Computed values

MACE-MPA-0 (machine-learned potential) gives a neutral sulfur-site vacancy (VS) (site 1 of 6) in ferroelectric SnPS₃ (supercell size: 40 atoms, reference: pure elements) a formation energy of 0.96 eV.
optB88-vdW gives neutral zirconium on the hafnium site (ZrHf) in HfZrSe₂Te₂ [P2/m, #10] (supercell size: 24 atoms, reference: pure elements) (remark: doubtful: it includes the strain energy of another functional's geometry) a formation energy of 0.01 eV.
PBEsol gives a neutral aluminum-site vacancy (VAl) (site 3 of 3) in Ga₃Al₃AsSb₅ [P1, #1] (supercell size: 24 atoms, reference: pure elements) (remark: doubtful: it includes the strain energy of another functional's geometry) a formation energy of 1.52 eV.
PET-OMat-S (machine-learned potential) predicts that a neutral O interstitial in Hf6O [P-31c] (42-atom cell, Hf-rich) has a formation energy of 0.52 eV.
PBEsol predicts that a neutral tellurium-site vacancy (VTe) in wurtzite CdTe [P6₃mc, #186] (Te-rich environment, 36 atoms per supercell) (remark: doubtful) has a formation energy of 2.58 eV.
PET-OMat-S (machine-learned potential) predicts that a neutral vanadium-site vacancy (v_V) in Zr₂VN₃ [P3̄m1, #164] (supercell size: 24 atoms, reference: pure elements) has a formation energy of 1.44 eV.
revPBE gives a neutral zirconium-site vacancy (VZr) in HfZrC₂ [P4/mmm, #123] (supercell size: 32 atoms, reference: pure elements) (remark: doubtful: it includes the strain energy of another functional's geometry) a formation energy of 8.78 eV.
revPBE predicts that a neutral H interstitial in Ba2BiTaO6 [Pm] (30-atom cell, from the pure elements) (remark: doubtful: it includes the strain energy of another functional's geometry) has a formation energy of 1.54 eV.
PBEsol gives neutral arsenic on the aluminum site (AsAl) (next to 1 As and 3 P) in Al₂PAs [R3m, #160] (supercell size: 28 atoms, reference: pure elements) a formation energy of 2.41 eV.
SevenNet-l3i5 (machine-learned potential) gives a neutral yttrium-site vacancy (VY) (site 2 of 2) in Y₂ScAlO₆ [R3, #146] (supercell size: 40 atoms, reference: pure elements) a formation energy of 11.44 eV.
PET-OMat-S (machine-learned potential) gives a neutral aluminum-site vacancy (VAl) in CoNiAl [P3m1, #156] (supercell size: 27 atoms, reference: pure elements) a formation energy of 1.38 eV.
optB88-vdW gives a neutral molybdenum-site vacancy (VMo) (site 3 of 3) in Mo₃ReTe₈ [Pmm2, #25] (supercell size: 24 atoms, reference: pure elements) (remark: doubtful: it includes the strain energy of another functional's geometry) a formation energy of 2.71 eV.